When the band of the O-H stretch of hydrogen-bonded OH bonded to Si (the higher in wavenumber of 2 such; one mode per cell) at the reacting site after the step O-Ru(C5H5)(CO)2* + H2O → O-Ru(OH)(CO)2* + CpH (earlier: RuCpEt(CO)2 binds at O-H and loses Et as C2H6) on hydroxylated α-cristobalite SiO2(101) (single silanols, 4.9 OH/nm²) (1.6 nm² cell) is calculated with rev-vdW-DF2 (remark: not checked against measurements; the product may have lower forms), the IR intensity per cell with the field normal to the surface is 0.1 km/mol.
We ran RPBE on r2SCAN geometries on Zr migration by the vacancy mechanism in W2C (space group P-31m) (on W's site, paired with a vacancy of W) (remark: not checked against measurements) and found that its solute–vacancy binding energy (positive = attractive) is 0.08 eV.
When the reaction O-H* + Si2H6 → O-SiH3* + SiH4 (first ligand exchange) on OH-terminated amorphous InGaZnO4 (6.9 OH nm⁻²) (1.16 nm² cell) is calculated with rev-vdW-DF2//r2SCAN+rVV10 (remark: not checked against measurements; one patch of a glass that a learned potential made), the energy of adsorption of the unreacted species (exothermic taken as negative) is -0.48 eV, the E(separated products) − E(separated reactants) is -1.02 eV, the ΔE_rxn (separated reactants → separated products, best site found) is -1.11 eV, the relative energy of the adsorbed product state before desorption (separated reactants = 0) is -1.34 eV and the desorption energy of the gas-phase product is 0.32 eV.
We ran transition-state theory on r2SCAN+rVV10 on the reaction Mg-O + HF → Mg-F + H-O of one molecule with one Mg-O bond in MgAl2O4 (amorphous) (at one 1.96 Å bond picked for a low transition state, with the attacked Mg bonded to 5 O, and the leaving O to 2 Al and 1 Mg at angles of 109° and 133° to the bond) (remark: not checked against measurements; a learned potential made the glass; other bonds change too; the search is unsure in glasses with a metal; rough, as the saddle's unstable mode wasn't resolved; the attacked bond doesn't fully break; no tunnelling or back reaction) and found that its log10 of the reaction rate per bond in s⁻¹ at 400 °C, in equilibrium with the gas at 1 bar is 8.0 and its log10 of the reaction rate per bond in s⁻¹ at 900 °C, in equilibrium with the gas at 1 bar is 6.9.
We ran r2SCAN on an O vacancy holding one H in amorphous In-Hf-Zn oxide (In:Hf:Zn = 3:1:2) (charge 0, with H bonded to In at 1.81 Å, In at 2.08 Å, and 2.65 Å from the nearest O) (remark: a learned potential made the glass) and found that its H Bader charge is -0.42 e.
When Sn migration by the vacancy mechanism in Ru2Al3 (space group I4/mmm) (on Al's site, paired with a vacancy of Al) is calculated with PBEsol on r2SCAN geometries (remark: not checked against measurements; an upper bound; activation energies built on it missed their lab check), the migration energy in the (001) plane is 1.54 eV, the upper bound on the 3D migration barrier is 3.95 eV and the E_saddle,max (solute hops) − E_min (solute–vacancy pair) is 1.05 eV.
We ran DD-PBE0 on HSE06 geometries on the As_C-N_C complex in cubic diamond (carbon) (charge +1, spin 1/2, about Cs symmetry, nucleus: C with 4 C at 1.53 to 1.55 Å, 2.33 Å from the atom with the most spin, mean of 2 alike) and found that its ¹³C isotropic hyperfine parameter a_iso is 39.2 MHz, its ¹³C anisotropic hyperfine parameter b (A∥ = a + 2b) is 3.75 MHz and its Voronoi spin population of the atom is 0.034 electrons.
When 2H-WS2 (P63/mmc) with I on 6.25% of the S sites (2.3×10²¹ cm⁻³) (bulk layered crystal, periodic array of neutral dopants, at the undoped r2SCAN+rVV10 lattice, no spin-orbit coupling) is calculated with r2SCAN on r2SCAN+rVV10 geometries (remark: not checked against measurements), the E_F − E_C (rigid-band approximation, undoped host at the same electron concentration) is 0.272 eV and the N(E_F) of the undoped host with rigid bands filled to the same electron concentration is 1.6e+22 per eV per cm³.
When an interstitial N2 in amorphous InGaZnO_x (In:Ga:Zn = 1:1:4) (at a site beside a void where it rests at charge 0 as an N2 molecule, with N bonded to no metal, and N bonded to Zn at 2.46 Å, Fermi level at the conduction band minimum, against N2 gas) is calculated with DD-PBE0 (remark: a learned potential made the glass; not checked against measurements; without dispersion; one site in one model; includes a lasting rearrangement of the glass), the ΔE_f (charge 0) is 1.48 eV.
We ran r2SCAN-D4/SMD//B3LYP-D4 on the aqueous cleavage of the In-N bond of In(OH)F(H2O)-NHIn(OH)2(H2O) (a cluster model of InN) by acid hydrolysis with H3O⁺ (3 further explicit waters, etchant at 1 mol/L, hydrolysis) (remark: this method missed its lab check; the change with temperature is unreliable; the metal has fewer neighbors than in many solids, so may react far more easily than its film; the metal may hold too few waters; ωB97M-V's barriers on metals are below measured ones; forms with a further bridge, which can be much lower, were left out) and found that its log10 of the Eyring rate constant per bond (s⁻¹) at 80 °C and 1 M etchant is 1.8 and its log10 of the Eyring rate constant per bond (s⁻¹) at 160 °C and 1 M etchant is 3.7.
We ran HSE06 on Ni on Al's site in wurtzite AlN (space group P63mc) (charge -1, spin 1, about Cs symmetry, nucleus: N with 3 Al at 1.83 to 1.86 Å and 1 Ni at 2.01 Å, 2.01 Å from the atom with the most spin, mean of 2 alike) and found that its ¹⁴N HFC principal value A_ii (lowest in magnitude) is 3.36 MHz, its ¹⁴N A-tensor eigenvalue of intermediate magnitude is 4.00 MHz, its largest-magnitude principal value of the ¹⁴N hyperfine tensor is 8.43 MHz and its core polarisation term of the ¹⁴N isotropic HFCC is -1.28 MHz.
We ran r2SCAN on an In atom (bonded to 6 O; 2.87 Å from the defect) at interstitial H (charge -1; as a hydroxyl; nearest metals Ga at 2.3 Å, Ga at 2.6 Å, Zn at 2.6 Å, Ga at 2.7 Å and In at 2.9 Å) in a-InGaZnO (In:Ga:Zn = 3:2:1) (remark: not checked against measurements; a learned potential made the glass; it may ionize in a larger cell; metals trap two of the electrons, and in HSE06 such forms are almost never as stable as charge +1; without the cell's charged background, about 0.2 eV higher per unit of positive charge; with the core hole its sign may differ) and found that its ΔE_B(In 1s, initial state) with respect to the pristine-film In average is -0.30 eV and its In 1s BE shift (initial state only, same atom, defective minus pristine) is 0.07 eV.
When the B_C-H_i complex in 3C-carborundum (space group F-43m) (3C polytype, charge +1, spin 1/2, about C2v symmetry, nucleus: Si with 1 H at 1.72 Å, 3 C at 1.84 to 1.89 Å and 1 B at 2.03 Å, 2.03 Å from the atom with the most spin, mean of 2 alike) is calculated with DD-PBE0 on HSE06 geometries (remark: probably depends on the cell's size; the isotropic part lacks core polarization), the ²⁹Si Fermi contact term is 11.4 MHz and the anisotropic ²⁹Si hyperfine constant b (A∥ = a + 2b) is -0.43 MHz.
We ran r2SCAN on an O atom (bonded to 3 In and 1 Zn; 2.80 Å from the defect) at interstitial H (charge +1; as a hydroxyl; nearest metals Zn at 2.3 Å, Zn at 2.3 Å, Zn at 2.6 Å, In at 2.6 Å and In at 2.8 Å) in amorphous InZnO_x (In/Zn = 1/1) (remark: such values missed their lab check; a learned potential made the glass) and found that its ¹⁷O NMR quadrupolar coupling parameter C_Q is -3.43 MHz and its η (EFG) is 0.39.
We ran PBE0-D3(BJ)/SMD//B3LYP-D4 on the aqueous reaction S(O)2(OH)(OOH) + GeH(SiH3)3 → H2SO4 + GeH(SiH3)2(OSiH3) (undissociated molecules at 1 mol/L in pure water, no explicit solvent) (remark: checked against only a few measurements) and found that its free energy of reaction ΔG_r (T = 25 °C) is -411.6 kJ/mol.
We ran r2SCAN on a Zn atom (bonded to 4 O; to 5 O without the defect; 2.18 Å from the defect) at an O vacancy with two H 3.6 and 3.9 Å away (charge +2; as one H on metal and a hydroxyl; the missing O was bonded to 1 In and 3 Zn; the metals nearest to the vacant site are Zn at 1.7 Å, Zn at 2.2 Å, Zn at 2.2 Å, In at 2.5 Å and Zn at 3.0 Å) in a-InGaZnO (In:Ga:Zn = 2:1:3) (remark: such values missed their lab check; a learned potential made the glass) and found that its ⁶⁷Zn quadrupole coupling C_Q (eQV_zz/h) is -18.3 MHz and its η (EFG) is 0.64.
When the short-circuited TiN(111)/Pca2_1-Hf0.5Zr0.5O2(001)/TiN(111) heterostructure with each electrode terminated by its Ti plane (8 cation planes thick, ordered alloy, rock-salt TiN strained to fit the film, abrupt single-domain model, polarization counted from cubic fluorite, with Y in place of all the outermost cations and 1/2 O removed for each outermost cation at its top interface, polarized toward the top interface) is calculated with LDA on r2SCAN+rVV10 geometries (remark: the same calculation in HSE06 missed its lab check), the electron SBH at the interface on the tail side of the polarization vector is 0.65 eV, the electron barrier Φ_e at the interface with positive bound polarization charge is 0.41 eV, the p-type SBH (polarization away from the interface) is 3.32 eV and the p-type Schottky barrier with polarisation pointing towards the interface is 3.56 eV.
When gaseous CoF(iPr-amd)⁺ (quintet, cation of: (N,N'-diisopropylacetamidinato)fluorocobalt) is calculated with r2SCAN-D4//ωB97X-D3(BJ) (remark: the triplet is spin-contaminated, so the true gap may differ much; a ground state's spin is unsure), the relative electronic energy of the triplet (quintet = 0) is 0.16 eV.
When the aqueous cleavage of the Sn-O bond of Sn(CH3)(OH)2-OSn(OH)2CH3 (a cluster model of a tin-oxo resist) by water (3 further explicit waters, in pure water, hydrolysis) is calculated with ωB97M-V/C-PCM//B3LYP-D4 (remark: this method missed its lab check; includes the metal's uptake of water; the metal may hold too few waters; forms with a further bridge, which can be much lower, were left out), the ΔG(separated reactants → reactant complex) at 25 °C is -27.9 kJ/mol, the Gibbs free energy of activation for Sn–O bond cleavage at 25 °C relative to the separated reactants is -5.7 kJ/mol and the Gibbs energy ΔG of the post-reactive complex relative to the reactants at infinite separation (25 °C) is -11.1 kJ/mol.
We ran r2SCAN+rVV10 on the reaction Zn (adatom) + Ga (top layer) → Zn (top layer) + Ga (adatom) (an adatom's exchange into the top layer) on clean GaP(110) surface (1.25 nm² cell) and found that its Bader charge of the reacting Zn atom at the transition state is 0.56 e and its Bader charge of the reacting Ga atom at the transition state is 0.44 e.
We ran PBEsol on Ru at the Mo/TiN coincidence phase boundary, (110) plane of Mo against the N-terminated (111) plane of TiN (one solute atom per 0.98 nm², matched at 14:13 surface cells, rotated by 0.8°, TiN strained by 0.2% and -2.7%) (remark: the same calculation in r2SCAN missed its lab check; an idealized interface, with no sites tried inside the TiN; the fracture surfaces are metastable) and found that its change in Griffith work of interfacial separation per solute atom (Rice-Wang, negative if embrittling), solute on the TiN fracture surface is 0.09 eV.
When Si3Ge in the P-4m2 structure with 0.521% substitution of Si by As (1.9×10²⁰ cm⁻³) (ordered alloy, periodic array of neutral dopants, site beside 2 Si and 2 Ge, at the undoped r2SCAN lattice, site symmetry mm2, no spin-orbit coupling) is calculated with r2SCAN (remark: not checked against measurements; another form is close in energy, and other methods may prefer it), the number of free electrons per dopant atom is 1.
When the band of the S-H stretch of weakly hydrogen-bonded SH bonded to Ge (3 modes per cell) on Ge(100)-(2×1) with coadsorbed SH and H (one pair per dimer, all SH along one edge of the dimer row) (1.3 nm² cell) is calculated with r2SCAN+rVV10 (remark: not checked against measurements), the IR intensity per cell with the field normal to the surface is 0.5 km/mol.
We ran harmonic transition-state theory on rev-vdW-DF2 on (CH3)3CNH2(ads) → CH3C(CH2)(CH3)NH2(ads) + H(ads) on Me-amd-precovered (2.5 nm⁻²) Ir(111) (1.61 nm² cell, Me-amd: N,N'-dimethylacetamidinate) (remark: this method missed its lab check on clean surfaces' barriers; may be too fast, as any rise to the separated fragments isn't counted) and found that its log10 of the rate constant of the forward reaction in s⁻¹ at 200 °C is 5.6, its log10 of the rate constant of the forward reaction in s⁻¹ at 300 °C is 6.8 and its log10 of the rate constant of the forward reaction in s⁻¹ at 400 °C is 7.7.
When the reaction Hf(Me2amd)2* + 2 F* → HfF2(Me2amd)2(g) (Me2amd = N,N'-dimethylacetamidinate) at the added Hf atom (originally bonded to 6 F) on HfF4(100) with an extra HfF4 formula unit (1.52 nm² cell) is calculated with ωB97M-V//r2SCAN+rVV10 (remark: not checked against measurements), the desorption energy of the etching product is 3.48 eV.
When the product complex of the gas-phase protolysis Mo((CH3)3CN)2(N(CH3)2)2 + N2H4 → Mo((CH3)3CN)2(N(CH3)2)(NH2NH) + HN(CH3)2 (singlet) is calculated with ωB97M-V//ωB97X-D3(BJ) (remark: not checked against measurements), the 298 K enthalpy referenced to the isolated reactants is -29.9 kJ/mol.
When a 5-atom Sb cluster on TiN(111), with a full layer of F in the places of the next N (lowest form found, unreacted with the surface) is calculated with r2SCAN+rVV10 (remark: this method missed its lab check; rests on an intact structure that is metastable against reacting with the surface; an idealized termination), the cluster binding energy per atom vs. separated adatoms on the surface (positive = bound) is 2.08 eV and the adatom detachment energy (one atom, final state an isolated adatom) is 1.47 eV.
When an In atom (bonded to 5 O; to 6 O without the defect; 2.48 Å from the defect) at an O vacancy (charge +2; the missing O was bonded to 1 In, 2 Ga and 1 Zn; nearest metals Zn at 2.2 Å, Ga at 2.3 Å, Ga at 2.4 Å, In at 2.5 Å and Zn at 3.4 Å) in a-InGaZnO (In:Ga:Zn = 3:1:2) is calculated with r2SCAN (remark: not checked against measurements; a learned potential made the glass; without the cell's charged background, about 0.2 eV higher per unit of positive charge; with the core hole its sign may differ), the ΔE_B(In 1s, initial state) with respect to the pristine-film In average is 0.28 eV and the In 1s BE shift (initial state only, same atom, defective minus pristine) is 0.17 eV.
We ran RPBE//rev-vdW-DF2 on the reaction RuCp2* → Ru(cyclo[CCHCHCHCH])(Cp)* + H* on Ru(10-15) precovered with 8.9 CO per nm² (1.69 nm² cell) (remark: any barrier to entering the layer is left out) and found that its transition-state level on the energy profile, with the gas-phase reactant as zero is 3.84 eV.
We ran r2SCAN on Pd migration by the vacancy mechanism in IrSi (space group Pnma) (on Si's site, paired with a vacancy of Si, axes b < a < c) and found that its Bader charge of Pd in the lowest-energy configuration is -0.12 e, its m_Pd, lowest-energy state is 0 Bohr magnetons, its defect relaxation volume in the ground state is 0.4 Å³, its shortest Pd-Si distance in the lowest-energy state is 2.52 Å and its shortest Pd-Ir distance in the lowest-energy state is 2.58 Å.
When the reaction Sn (adatom) + Si (top layer) → Sn (top layer) + Si (adatom) (an adatom's exchange into the top layer) on clean 2×1 surface of pseudomorphic Si0.5Ge0.5(001) with the Si in-plane lattice parameter (in-plane strain −2.0%) (2.36 nm² cell) is calculated with HSE06-D3(BJ)//r2SCAN+rVV10 (remark: not checked against measurements; one random arrangement of the alloy), the reaction energy (ΔE_rxn) is 0.79 eV and the ΔE to the best-site product found is 0.49 eV.
We ran r2SCAN on a near-interface V_O–N defect in the o-HfO2(100)/a-SiO2 stack (0.7 Å into the orthorhombic HfO2 from interface 1) (remark: one site in one model; the defect moves or rebonds away from this site; includes a wider rearrangement of the stack; its depth differs with its charge; the same calculation in HSE06 missed its lab check) and found that its (+5/+3) charge transition level above the VBM of orthorhombic HfO2 is 0.99 eV.